Computed values

SrCaAu2Ga2 (space group P-3m1) by DFT-r2SCAN => c-axis resistivity–mean free path product 23.88 10⁻¹⁶ Ω m²